Simulation summary

r2SCAN predicts that triclinic WLiNa₃O₅ (space group P1̄) has a mean Bader basin volume V_Bader of Na of 7.8 Å^3, a mean Bader basin volume V_Bader of Li of 3.2 Å^3, a mean Bader basin volume V_Bader of W of 8.8 Å^3 and a mean Bader basin volume V_Bader of O of 15.5 Å^3.
r2SCAN+rVV10 predicts that Na2PaI8 (space group C2/m) has a Vzz(Na) of -0.79 ×10²¹ V/m², an asymmetry parameter η of the Na EFG tensor of 0.62, a magnitude of the Na quadrupole coupling constant of 1.99 MHz and a highest pure quadrupole resonance frequency of sodium of 1.06 MHz.
r2SCAN gives cubic SnInRu₂ (space group Fm3̄m) a calculated E_gap with SO coupling of 0.00 eV.
r2SCAN predicts that monoclinic BaGe₂F₆ (space group C2/c) has an average partial charge on barium by Bader partitioning of 1.77 e, an average partial charge on germanium by Bader partitioning of 1.48 e and an average partial charge on fluorine by Bader partitioning of -0.79 e.
r2SCAN+rVV10 predicts that Cs4Rb2SbAs (space group P-6m2) has an E(VB) − E(VB−1) of 0.04 eV.
r2SCAN predicts that tetragonal Pt₉CrTi₂ (space group P4/mmm) has an enthalpy of formation of -0.74 eV/atom.
r2SCAN+U predicts that monoclinic PuTlRb₂Cl₆ (space group P2₁/c) has a calculated Eg of 2.02 eV.
r2SCAN predicts that trigonal Rh₂HfP₂ (space group P3̄m1) has an imaginary part of the interband dielectric function at 3 eV of 14 and an imaginary part of the interband dielectric function at 5 eV of 11.
r2SCAN shifted to the HSE06 gap gives AuSb(PO4)2 (space group C2/m) a direct absorption onset at α = 1 μm⁻¹ of 3.30 eV, a calculated absorption threshold measured from the band-gap energy of 0.42 eV, a direct absorption onset at α = 10 μm⁻¹ of 5.90 eV, an α_direct at λ = 589 nm of 0.00 per μm and an ideal solar cell efficiency η (thickness L = 0.5 μm, direct absorption) of 2.2 %.
r2SCAN predicts that monoclinic NiZr₂As (space group P2₁/m) has an elastic stiffness constant C44 of 103 GPa, an elastic stiffness constant C55 of 71.4 GPa, an elastic stiffness constant C66 of 91.8 GPa, an elastic stiffness constant C15 of -5.0 GPa, an elastic stiffness constant C25 of 1.7 GPa and an elastic stiffness constant C35 of -11.7 GPa.
r2SCAN gives tetragonal GaCa₃ (space group P4₂/n) an electronic density of states at the Fermi level N(EF) of 0.54 per eV per atom.
r2SCAN+rVV10 gives C4H14N2O6S2Zn (space group C2/c) a B/G of 3.71, a longitudinal sound velocity vL of 4.19 km s⁻¹, a transverse elastic wave velocity vt of 1.87 km s⁻¹, a mean acoustic wave velocity of 2.10 km s⁻¹, a Debye temperature θD of 294 K and a κ_min of 0.97 W/mK.
HSE06 gives trigonal IrSrRbCl₆ (space group P312) a calculated Eg of 3.77 eV.
r2SCAN predicts that CaRh2GaSn (space group P4/nmm) has a reflectivity (450 nm) of 52 %, a reflectivity (550 nm) of 57 %, a reflectivity (633 nm) of 58 % and a reflectivity (650 nm) of 58 %.
r2SCAN gives monoclinic KOH (potassium hydroxide) (space group P2₁/c) a 3p-projected electron count per K site in the occupied bands of 6.0, a VBM-referenced center of mass of the occupied K 3p partial DOS of -11.94 eV, a 2p-projected electron count per O site in the occupied bands of 5.2, a VBM-referenced center of mass of the occupied O 2p partial DOS of -1.34 eV, a 1s-projected electron count per H site in the occupied bands of 0.3 and a VBM-referenced center of mass of the occupied H 1s partial DOS of -4.23 eV.
r2SCAN predicts that Cu3PdO6 (space group P2/m) has a mean Bader basin volume V_Bader of Cu of 9.0 Å^3, a mean Bader basin volume V_Bader of Pd of 11.1 Å^3 and a mean Bader basin volume V_Bader of O of 10.5 Å^3.
r2SCAN + SOC gives cubic TiMn₂Sb (space group Fm3̄m) an orbital magnetic moment of manganese with spins along the a axis of 0.015 μ_B, an orbital magnetic moment of titanium with spins along the a axis of -0.011 μ_B and an orbital magnetic moment of antimony with spins along the a axis of -0.003 μ_B.
r2SCAN predicts that tetragonal Rh₅Y₃B₂ (space group P4/mbm) (remark: metallic, and in good metals electrons carry most of the heat) has a B/G of 2.23, a longitudinal sound velocity vL of 5.38 km s⁻¹, a transverse elastic wave velocity vt of 2.85 km s⁻¹, a mean acoustic wave velocity of 3.19 km s⁻¹, a Debye temperature θD of 380 K and a κ_min of 0.99 W/mK.
r2SCAN gives Zr4AgAuC2 (space group Amm2) a mean Bader basin volume V_Bader of Zr of 14.2 Å^3, a mean Bader basin volume V_Bader of Ag of 22.4 Å^3, a mean Bader basin volume V_Bader of Au of 25.6 Å^3 and a mean Bader basin volume V_Bader of C of 14.6 Å^3.
r2SCAN+U predicts that CaCuSi4O10 (space group P4/ncc) has a Vzz(Ca) of 0.56 ×10²¹ V/m², an asymmetry parameter η of the Ca EFG tensor of 0.00, a magnitude of the Ca quadrupole coupling constant of 0.549 MHz, a highest pure quadrupole resonance frequency of calcium of 0.118 MHz, a Vzz(Cu) of -8.27 ×10²¹ V/m² and an asymmetry parameter η of the Cu EFG tensor of 0.00.
r2SCAN predicts that tetragonal Zn₄CuPd₃Sr₂ (space group P4̄m2) has a bare intraband plasma frequency ħω_p of 4.79 eV, a smallest principal Drude plasma energy ħω_p of 3.27 eV, a lowest plasmon frequency of 10.66 eV, a −ε1/ε2 at 633 nm of 1.1, a solar energy absorption of an opaque layer of 29 % and a T_vis of a 10 nm film of 37 %.
r2SCAN+rVV10 gives YTeCl (space group Pmmn) a Vzz(Y) of -3.07 ×10²¹ V/m², an asymmetry parameter η of the Y EFG tensor of 0.65, a Vzz(Te) of 5.11 ×10²¹ V/m², an asymmetry parameter η of the Te EFG tensor of 0.10, a Vzz(Cl) of -4.26 ×10²¹ V/m² and an asymmetry parameter η of the Cl EFG tensor of 0.74.
r2SCAN gives Zr2Nb2Pt (space group I4/mmm) an elastic stiffness constant C11 of 235 GPa, an elastic stiffness constant C12 of 119 GPa, an elastic stiffness constant C13 of 120 GPa, an elastic stiffness constant C33 of 230 GPa, an elastic stiffness constant C44 of 47.0 GPa and an elastic stiffness constant C66 of 48.7 GPa.
r2SCAN gives Sr2Cu3O2Se2 (space group I4/mmm) an electronic density of states at the Fermi level N(EF) of 0.20 per eV per atom.
r2SCAN predicts that KCo2As2 (space group I4/mmm) has a 3p-projected electron count per K site in the occupied bands of 6.0, an occupied K 3p band centre relative to EF of -15.23 eV, a 3d-projected electron count per Co site in the occupied bands of 8.0, an occupied Co 3d band centre relative to EF of -2.24 eV, a 4s-projected electron count per As site in the occupied bands of 1.7 and an occupied As 4s band centre relative to EF of -11.81 eV.
r2SCAN predicts that orthorhombic AuLa₂Ca (space group Cmcm) has an electronic density of states N(EF) with SO coupling of 0.96 per eV per atom.
HSE06 predicts that monoclinic MgGa₂O₄ (magnesium gallate) (space group Cm) has a calculated min. direct gap of 4.55 eV and a calculated E_gap with SO coupling of 4.55 eV.
r2SCAN predicts that LaPdSn3 (space group I4mm) has a reflectivity (450 nm) of 59 %, a reflectivity (550 nm) of 59 %, a reflectivity (633 nm) of 60 % and a reflectivity (650 nm) of 60 %.
r2SCAN+rVV10 gives triclinic C₁₀H₁₈N₂O₂ (space group P1̄) a H–O nearest-neighbor distance of 0.99 Å, a C–H nearest-neighbor distance of 1.09 Å, a C–N nearest-neighbor distance of 1.28 Å and a C–C nearest-neighbor distance of 1.49 Å.
r2SCAN+rVV10 shifted to the HSE06 gap predicts that monoclinic C₁₀H₁₀N₂O₆ (space group P2₁/c) has a calculated absorption threshold measured from the band-gap energy of 0.18 eV, a direct absorption onset at α = 10 μm⁻¹ of 3.62 eV, an α_direct at λ = 589 nm of 0.00 per μm and an ideal solar cell efficiency η (thickness L = 0.5 μm, direct absorption) of 8.2 %.
r2SCAN gives monoclinic Sc₆Ge₂SbSe₃ (space group C2/m) an imaginary part of the interband dielectric function at 3 eV of 10 and an imaginary part of the interband dielectric function at 5 eV of 8.1.
r2SCAN shifted to the HSE06 gap gives orthorhombic UCuCa₂S₅ (space group Cmc2₁) a refractive index na at 589 nm of 2.88, a refractive index at 589 nm for light polarized along b of 3.13 and an index of refraction for c-polarized light (589 nm) of 2.56.